crystal	system	method	remark	ΔE‡ relative to the adsorbed reactants [eV]	barrier height relative to the separated reactants [eV]	backward barrier from the surface-bound products [eV]
α-quartz SiO2(10-10) with 7.6 vicinal silanols per nm²	etch step (*O)3Si(OH) + HF(g) + NH3(g) → (*O)2SiF(OH) + *OH + NH3(g) (HF breaking the Si-O back bond, with NH3 as the proton's relay), 1.31 nm² cell	HSE06-D3(BJ)//r2SCAN+rVV10	r2SCAN+rVV10 missed its lab check on barriers	1.58	0.26	0.25